r2SCAN on r2SCAN+rVV10 geometries run on Ru(0001), with a quarter layer of O in hcp hollows (2×2), intact adsorbed CoCp2, coverage 0.99 per nm² finished: work function of the adsorbate-covered surface = 2.85 eV
r2SCAN on r2SCAN+rVV10 geometries run on Ir(111), with a quarter layer of O in fcc hollows (2×2), intact adsorbed H2Se, coverage 0.98 per nm² finished: work function of the adsorbate-covered surface = 4.94 eV
r2SCAN on r2SCAN+rVV10 geometries run on clean Mo(110) surface, reacted MoO2Cl2 (split into ClMo (on Mo), 2 × O (on Mo) and Cl (on Mo)), coverage 0.89 per nm² (remark: other products may be lower) finished: work function of the adsorbate-covered surface = 5.22 eV
r2SCAN on r2SCAN+rVV10 geometries run on bare, unpassivated (001) surface of the C54 polymorph of TiSi2, intact adsorbed TaCl5, coverage 0.64 per nm² (remark: the thin slab distorts; the surface is metastable, as it has a lower form; at best metastable, as a reacted form is lower) finished: work function of the adsorbate-covered surface = 5.05 eV
r2SCAN on r2SCAN+rVV10 geometries run on pristine (010) facet of Pnma NiSi (smallest lattice constant b), intact adsorbed AlMe3, coverage 0.89 per nm² (remark: the thin slab distorts; the surface is metastable, as it has a lower form; at best metastable, as a reacted form is lower) finished: work function of the adsorbate-covered surface = 4.34 eV
r2SCAN on r2SCAN+rVV10 geometries run on bare Rh(111), adsorbed product of the step MoO2Cl* → MoO2* + Cl* (earlier: MoO2Cl2 dissociates at its bond to Cl), coverage 1.01 per nm² (remark: the product may have lower forms) finished: work function of the adsorbate-covered surface = 5.76 eV
r2SCAN on r2SCAN+rVV10 geometries run on bare (100) face of TiN, intact adsorbed MoO2Cl2, coverage 0.86 per nm² finished: work function of the adsorbate-covered surface = 4.08 eV
r2SCAN on r2SCAN+rVV10 geometries run on bare (110) face of RuAl, intact adsorbed N2O, coverage 1.00 per nm² (remark: at best metastable, as a reacted form is lower) finished: work function of the adsorbate-covered surface = 5.28 eV
r2SCAN on r2SCAN+rVV10 geometries run on bare (110) face of NiAl, intact adsorbed thiophene, coverage 1.08 per nm² finished: work function of the adsorbate-covered surface = 4.05 eV
r2SCAN on r2SCAN+rVV10 geometries run on pristine CoSi2(111) terminated by a complete Si–Co–Si triple layer, reacted GeCl4 (split into Cl3Ge (on Co and Si) and Cl (on Co and Si)), coverage 0.91 per nm² (remark: other products may be lower) finished: work function of the adsorbate-covered surface = 5.38 eV
r2SCAN on r2SCAN+rVV10 geometries run on uncovered, distorted (100) face of TaN in its cubic phase, reacted Si2H6 (split into 2 × SiH3 (on Ta)), coverage 0.65 per nm² (remark: the thin slab distorts; the surface is metastable, as it has a lower form; other products may be lower) finished: work function of the adsorbate-covered surface = 3.70 eV